Task: estimate the LAK on r²SCAN geometries result for a Ga atom (bonded to 4 O; to 5 O without the defect; 2.33 Å from the defect) at an O vacancy (charge 0; the missing O was bonded to 1 Ga and 3 Zn; nearest metals Zn at 1.3 Å, Zn at 1.6 Å, Zn at 1.8 Å, Ga at 2.3 Å and Zn at 3.3 Å) in amorphous Ga-Zn mixed oxide with a molar Ga-to-Zn ratio of 1:5 (remark: such values missed their lab check; a learned potential made the glass; the sign means little, as η is near 1).
Answer: ⁷¹Ga NMR quadrupolar coupling parameter C_Q 11.2 MHz

Task: estimate the ωB97M-V//r²SCAN+rVV10 result for the reaction O-H* + ZrCl4 → O-ZrCl3* + HCl at a full inhibitor layer of (dimethylamino)trimethylsilane (bound by SiMe3(NMe2) + H* → SiC3H9* + C2H7N; 2.8 per nm²) on a-SiO2 slab with 4.1 surface OH per nm² (1.45 nm² of surface per supercell) (remark: not checked against measurements; one patch of a glass that a learned potential made; the slab has a lower form).
Answer: saddle-point energy relative to the isolated reactants 0.42 eV, E_a from the adsorbed state 1.07 eV, change in transition-state energy due to the inhibitor (inhibited − uninhibited, most favorable site on each) 1.11 eV, ΔE, separated reactants → adsorbed products 0.11 eV and reaction energy including product desorption, relative to the separated reactants -0.07 eV

Q: What does r²SCAN+rVV10 give for the removal of one surface atom as AlF3(g) on rearranged form of amorphous Al2O3 with F, after adsorbing 0.9 HF per nm² (1.11 nm² cell) (remark: not checked against measurements; a rebuilt layer, which a real surface needn't reach; an upper bound; one patch of a glass that a learned potential made)?
A: The lowest-energy removal cost among the sites examined, any ligands taken off the surface is 4.16 eV.

Q: What does LAK give for interstitial N in a stack of monoclinic HfO2(010) between Mo(110) electrodes with 5.6 more O per nm² (1.2 Å from the terminating plane of the electrode at interface 1, density per area 9.4×10¹³ cm⁻²) (remark: one site in one model; includes another atom's leaving its site; not checked against measurements)?
A: The E_form (E_F = electrode Fermi level, μ referenced to molecular N2) is -1.62 eV.

Task: estimate the r2SCAN result for an In atom (with a share of the trapped electrons; neighbours O at 2.11, 2.17, 2.21 and 2.54 Å; nearest metal Zn at 2.73 Å; 1.75 Å from the defect) at an O vacancy holding one H (charge -1; as H on metal; the missing O was bonded to 3 In and 1 Ga; nearest metals Zn at 1.4 Å, In at 1.8 Å, In at 2.3 Å, Ga at 3.0 Å and Ga at 3.5 Å) in low-density non-crystalline InGaZnO4 (mass density 5.53 g/cm³) (remark: a learned potential made the glass; metals trap two of the electrons, and in HSE06 such forms are almost never as stable as charge +1; includes a lasting rearrangement of the glass).
Answer: change in atomic-sphere s occupancy Δn_s (same atom, with the defect minus without) 0.13

Q: What does ωB97M-V//ωB97X-D3(BJ) give for the gas-phase reaction AlOBr⁻ → AlBr + O⁻ (remark: not checked against measurements)?
A: The E_diss at 0 K is 4.42 eV.

Task: estimate the r2SCAN result for an O atom (neighbours Ga at 1.88 Å (which has 5 O), Ga at 1.94 Å (5 O), Ga at 2.00 Å (4 O), Ga at 2.22 Å (5 O); 2.22 Å from the defect) at an O vacancy (charge +1; the missing O was bonded to 3 Ga; nearest metals Ga at 1.7 Å, Ga at 1.9 Å, Ga at 2.4 Å, Ga at 3.3 Å and Ga at 3.6 Å) in non-crystalline Ga2O3 (remark: a learned potential made the glass; this form is never the stable one in HSE06).
Answer: s-orbital spin population in the atom's PAW sphere 0.009 electrons and l = 1 projected spin population in the atom's PAW augmentation sphere 0.048 electrons

Q: What does ωB97M-V//ωB97X-D3(BJ) give for the gas-phase dissociation MoCpF2⁻ → MoCpF + F⁻ (remark: not checked against measurements)?
A: The E_diss at 0 K is 2.81 eV.

Q: What does ωB97M-V/C-PCM//B3LYP-D4 give for the cleavage of the Si–N bond by H3PO4 in water for the Si(OH)3-NHBH2 cluster model of SiBN (explicit solvation by 3 extra waters, 1 molar etchant, direct channel, not via an adduct) (remark: this method missed its lab check; the change with temperature is unreliable; ωB97M-V's Si-N barriers are far below those from measured etch rates)?
A: The log₁₀(k_TST/s⁻¹) per bond (80 °C, [etchant] = 1 M) is -3.7 and the log₁₀(k_TST/s⁻¹) per bond (160 °C, [etchant] = 1 M) is -2.5.

Q: What does r²SCAN+rVV10 give for Cd adatom on pristine freestanding monolayer h-BN (as adsorbed) (remark: this method missed its lab check)?
A: The distance from the sheet's mid-plane is 3.32 angstrom.

Q: What does PBE0-D3(BJ)/SMD//B3LYP-D4 give for the aqueous cleavage of the Si-H bond of Si(OSiH3)3-H (a cluster model of silicon's native oxide) by HO2⁻ (keeping its O-O bond) (3 further explicit waters, etchant at 1 mol/L, associative path) (remark: this method missed its lab check; the change with temperature is unreliable)?
A: The log₁₀(k_TST/s⁻¹) per bond (80 °C, [etchant] = 1 M) is 4.5.

Q: What does HISS give for a threefold-coordinated Si atom with one dangling bond and three O neighbours, near the interface between SiO2 and Si(001) (3.1 Å into a-SiO2 from interface 1 (E_F = E_VBM of Si, μ set by H2 molecules)) (remark: one site in one model; not checked against measurements)?
A: The defect formation energy from the H-passivated site, charge state +1 is 1.66 eV, the defect formation energy from the H-passivated site, charge state 0 is 2.09 eV and the defect formation energy from the H-passivated site, charge state -1 is 3.98 eV.

Q: What does scalar-relativistic ωB97M-V give for an isolated pair of neutral Br and Hg atoms (lowest electronic state found, classical scattering by the repulsive part of the potential, by centre-of-mass energy) (remark: not checked against measurements)?
A: The σ_MT(E = 100 eV) is 5.11 Å², the σ_MT(E = 300 eV) is 3.32 Å², the σ_MT(E = 1000 eV) is 1.90 Å² and the σ_MT(E = 3000 eV) is 1.04 Å².

Q: What does RPBE on r²SCAN geometries give for a substitutional molybdenum impurity at the niobium site in hexagonal niobium nitride (NbN) [P-6m2, No. 187] (Δμ_i ≤ 0 and vacancy E_f ≥ 0 as the only bounds on the rich limits, no limits from other compounds) (remark: not checked against measurements)?
A: The heat of solution of bulk molybdenum at the Nb-rich limit is 1.23 eV and the heat of solution of bulk molybdenum at the N-rich limit is -0.68 eV.

Q: What does RPBE on r²SCAN+rVV10 geometries give for Sb adatom on free-standing graphene with a 21.8° tilt grain boundary of pentagon-heptagon pairs (remark: the same calculation in r2SCAN+rVV10 missed its lab check)?
A: The binding energy at the most stable site, relative to the free atom (positive = bound) is -0.09 eV, the energy of the transition state for crossing the sheet, with the free atom as zero is 7.64 eV, the lowest-energy-site energy with respect to an adatom on the pristine monolayer is 0.01 eV and the energy at the through-sheet saddle point with respect to an adatom on the defect-free sheet is 7.55 eV.

Q: What does PBE0-D3(BJ) give for the gas-phase reaction GaH(NMe2)2 → Ga(NMe2)2 + H (remark: not checked against measurements)?
A: The bond dissociation enthalpy, ΔH_298 is 330.1 kJ/mol and the ΔS(298 K, 1 bar) for the reaction is 120 J/(mol K).

Task: estimate the RPBE + harmonic transition-state theory on rescaled rev-vdW-DF2 geometries and vibrations result for inward hopping of C atoms at the Al3Sc(111) surface with Al/Sc termination (carbon at 1.1 atoms per nm², moving from its lowest energy minimum at depths up to 2.15 Å to its lowest at depths of 2.15 to 4.3 Å) (remark: not checked against measurements).
Answer: base-10 logarithm of the rate constant in s⁻¹ at 200 °C -7.1, base-10 logarithm of the rate constant in s⁻¹ at 300 °C -3.6 and base-10 logarithm of the rate constant in s⁻¹ at 400 °C -1.1

Task: estimate the r²SCAN+rVV10 result for cluster of 3 Ag atoms on Cu(111) (unreacted adsorbed state) (remark: this method missed its lab check).
Answer: energy of the heaped or upright form less the flat-lying form 1.04 eV

Task: estimate the ωB97M-V/SMD//B3LYP-D4 with no outer waters result for the reaction [GaCl(OH)(H2O)4]⁺ (octahedral, singlet) → [GaCl(OH)(H2O)3]⁺ (trigonal bipyramidal, singlet) in water (reaction balanced with liquid water) (remark: not checked against measurements).
Answer: change in standard Gibbs free energy at 25 °C -0.8 kJ/mol

Q: What does PBEsol give for chlorine atoms randomly occupying carbon lattice sites in hexagonal tungsten carbide (WC) [P-6m2, No. 187] (11.8 defects per 100 lattice sites, i.e. 24% of the C sublattice)?
A: The r.m.s. atomic displacement √⟨u²⟩ relative to the lattice sites is 0.17 angstrom and the largest principal strain against the perfect crystal at equal volume (in any cell, uncertain by up to 2 points) is 1.2 %.

Task: estimate the optB88-vdW//r²SCAN+rVV10 result for the reaction Hf(NMe2)4 → C8H23HfN4* + H* (by C-H scission; Hf(NMe2)4 = tetrakis(dimethylamido)hafnium) at a full inhibitor layer of chlorotrimethylsilane (bound by SiMe3Cl → SiC3H9* + Cl*; 2.0 per nm²) on clean W(110) surface (1.48 nm² of surface per supercell) (remark: not checked against measurements; a product has no bond to the surface, and might desorb; the inhibitors move aside, over an unknown barrier).
Answer: ΔE, separated reactants → adsorbed products -0.43 eV

Task: estimate the PBEsol ΔSCF on r²SCAN+rVV10 geometries result for a C atom (in C8H20N2Si; bonded to 3 H and C; one of 4 alike) of reacted SiH2(NEt2)2 (split into C8H20N2Si (on Ru) and 2 × H (on Ru)) on bare Ru(0001) (coverage 0.63 per nm²) (remark: not checked against measurements; other products may be lower; a charge-transfer final state, so the main line may lie higher).
Answer: core-level C 1s binding-energy shift (relative to C bonded to 3 H and C in gaseous SiH2(NEt2)2, after adding the adsorbate-free surface's work function) -0.17 eV

Q: What does r²SCAN+rVV10 give for the 6-cation-layer rutile (P42/mnm) TiO2(100) slab in vacuum (2 by 2 cell, each surface having taken up 8 H2O for every 54 Å²) (remark: not checked against measurements)?
A: The percentage change from bulk in the separation of cation layers 1 and 2 (labelled from the surface inwards, mean of upper and lower faces) is -0.3 %, the percentage change from bulk in the separation of cation layers 2 and 3 (labelled from the surface inwards, mean of upper and lower faces) is 1.0 % and the percentage change from bulk in the separation of cation layers 3 and 4 (labelled from the surface inwards, mean of upper and lower faces) is -0.5 %.

Task: estimate the HISS result for a C dangling bond (backed by three Si) near the interface of nitrided SiO2 on 4H-SiC(11-20) (0.8 Å into the 4H-SiC from interface 2) (remark: one site in one model; shallow levels aren't counted).
Answer: most stable defect charge state at the valence-band edge of 4H-SiC 0.00 e and stable charge state at the CBM of 4H-SiC -1 e